| Compound | Case | Functional | Remark | Result |
|---|---|---|---|---|
| bare Pt(111) | reaction Ru(PhEt)(Et-chd) → C16H21Ru* + H* (by C-H scission; Ru(PhEt)(Et-chd) = (1-ethyl-1,4-cyclohexadiene)(ethylbenzene)ruthenium), 1.07 nm² cell | rev-vdW-DF2//r²SCAN+rVV10 | not checked against measurements; its electronic state is in doubt | reaction energy (from the separated reactants to the adsorbed products, with the surface annealed) -2.72 eV |
| Al(C2H5)Cl2(ads) → AlCl2(ads) + C2H5(ads) on RuAl(100) with Al termination | - | r²SCAN+rVV10//rev-vdW-DF2 | this method puts whole depositions too far uphill | reaction energy (each species adsorbed separately) 0.81 eV |
| reaction Al(Me-amd)* → Al* + Me-amd* on Ru(10-15) | Me-amd: N,N'-dimethylacetamidinate | rev-vdW-DF2 | this method puts whole depositions too far uphill | reaction energy (each species adsorbed separately) -0.25 eV |
| SiCl3* → SiCl2* + Cl* on the Ni/Si-terminated NiSi(010) surface (lattice parameters b < a < c) | - | rev-vdW-DF2 | not checked against measurements | reaction energy (each species adsorbed separately) -0.71 eV |
| reaction MoO(acac)2* → Mo(acac)2* + O* on Mo(110) | acac: acetylacetonate | RPBE//rev-vdW-DF2 | this method puts whole depositions too far uphill | reaction energy (each species adsorbed separately) -0.68 eV |
| bare Si(100), with buckled dimers (p(2×2)) | reaction Ge2H6 → GeH3* + GeH3*, 1.18 nm² cell | rev-vdW-DF2//r²SCAN+rVV10 | not checked against measurements; other bonds change too | reaction energy (from the separated reactants to the adsorbed products, with the surface annealed) -2.36 eV |
| H-covered Si(001)-(2×1) with one P atom as the other half of the first atom's dimer | reaction H* + H* → H2(g) (recombinative desorption) at neighbouring atoms of two dimers in one row (Si-H and Si-H), no H on P, 2.36 nm² surface cell | HSE06-D3(BJ)//r²SCAN+rVV10 | not checked against measurements | reaction energy (to the separated products) 2.35 eV; reaction energy (to the adsorbed products, before desorption) 2.28 eV; desorption energy of the gaseous product 0.08 eV |
| surface reaction cyclo[CH2CH2CH2CHCHCH](ads) → chd(ads) + H(ads) on Co(0001) | chd: 1,3-cyclohexadiene | optB88-vdW//rev-vdW-DF2 | not checked against measurements | reaction energy (each species adsorbed separately) -0.04 eV |
| pristine W(110) | reaction HfCl4 → HfCl3* + Cl* at a full inhibitor layer of 1,3-diisopropylimidazol-2-ylidene (bound by IiPr → C9H15N2* + ½ H2; 1.3 per nm²), less one molecule per cell,, surface cell area 1.48 nm² | rev-vdW-DF2//r²SCAN+rVV10 | not checked against measurements | reaction energy (from the separated reactants to the adsorbed products) -2.50 eV |
| reaction COH* → OH* + C* on Mo/Si-terminated tetragonal MoSi2(110) | - | r²SCAN+rVV10//rev-vdW-DF2 | not checked against measurements | reaction energy (each species adsorbed separately) -0.88 eV |
| CH4(ads) → CH3(ads) + H(ads) on Si-terminated CoSi2(111) | - | r²SCAN+rVV10//rev-vdW-DF2 | not checked against measurements | reaction energy (each species adsorbed separately) -0.37 eV |
| the reaction NbBr* → Nb* + Br* on Si-terminated NbSi2(10-12) | - | optB88-vdW//rev-vdW-DF2 | this method puts whole depositions too far uphill; the surface itself rearranges | reaction energy (each species adsorbed separately) 0.78 eV |
| dissociation of adsorbed TiHNF into adsorbed TiNF and H on the N/Ti-terminated TiN(100) surface | - | r²SCAN+rVV10//rev-vdW-DF2 | this method puts whole depositions too far uphill | reaction energy (each species adsorbed separately) 1.20 eV |
| elementary step COOH* + * → CO* + OH* on Rh(211) | - | r²SCAN+rVV10//rev-vdW-DF2 | not checked against measurements; the slab's lower magnetic state isn't used | reaction energy (each species adsorbed separately) -1.05 eV |
| loss of the cyclo-CCHCHCHCH ligand from Ir(cyclo-CCHCHCHCH)(C2H4)2* to the Ir(211) surface, leaving Ir(C2H4)2* | - | rev-vdW-DF2 | this method puts whole depositions too far uphill | reaction energy (each species adsorbed separately) 0.03 eV |
| MoH2(ads) → MoH(ads) + H(ads) on Si-terminated Mo5Si3(110) | - | RPBE//rev-vdW-DF2 | this method puts whole depositions too far uphill | reaction energy (each species adsorbed separately) -0.08 eV |
| amorphous SiO2 surface with an OH density of 4.1 nm⁻² | reaction O-H* + MoCl5 → O-MoCl4* + HCl at a full inhibitor layer of CF3COOH (bound by CF3COOH + OH* → C2O2F3* + H2O; 3.4 per nm²), surface cell area 1.45 nm² | optB88-vdW//r²SCAN+rVV10 | not checked against measurements; one patch of a glass that a learned potential made; the slab has a lower form | reaction energy (from the separated reactants to the separated products) 0.57 eV |
| reaction Pt(cod)* → Pt(cyclo[CH2CH2CHCHCH2CHCHCH])* + H* on Si-terminated PtSi(011) (axes b < a < c) | cod: 1,5-cyclooctadiene | r²SCAN+rVV10//rev-vdW-DF2 | this method puts whole depositions too far uphill | reaction energy (each species adsorbed separately) -0.80 eV |
| the reaction SiC* → C* + Si* on Co/Si-terminated CoSi(100) | - | optB88-vdW//rev-vdW-DF2 | not checked against measurements; the surface itself rearranges | reaction energy (each species adsorbed separately) 0.63 eV |
| breakdown of Al(CH3)3Cl already adsorbed on Al/Sc-terminated Al3Sc(111) into Al(CH3)2Cl* and CH3* | - | optB88-vdW//rev-vdW-DF2 | this method puts whole depositions too far uphill; an adsorbate has partly split | reaction energy (each species adsorbed separately) -0.54 eV |
| otherwise clean Si(001)-2×1, with its top layer of Ge | reaction SiCl3* → SiCl2* + Cl* (decomposition of an adsorbed fragment; the group's Cl moves to a surface Ge atom that is two bonds from its site, and its Si atom bonds to a surface Ge atom that is two bonds from its site) at the two atoms of one dimer (Ge-SiCl3 and Ge-Cl), 2.36 nm² cell | rev-vdW-DF2//r²SCAN+rVV10 | not checked against measurements | reaction energy (to the product, at the best site found) 0.10 eV |
| SiClOH(ads) → OH(ads) + SiCl(ads) on Mo3Si(110) with Si termination | - | optB88-vdW//rev-vdW-DF2 | not checked against measurements | reaction energy (each species adsorbed separately) 0.24 eV |
| surface step cyclo[CH(SiH)CHCHCHCH]* → cyclo[CH(Si)CHCHCHCH]* + H* on the Ru/Si-terminated CsCl-type RuSi(110) surface | - | r²SCAN+rVV10//rev-vdW-DF2 | not checked against measurements | reaction energy (each species adsorbed separately) 0.40 eV |
| the reaction SiClCH2CHCH2* → CH2CHCH2* + SiCl* on Ni-terminated δ-Ni2Si(100) (axes b < a < c) | - | r²SCAN+rVV10//rev-vdW-DF2 | not checked against measurements | reaction energy (each species adsorbed separately) 0.29 eV |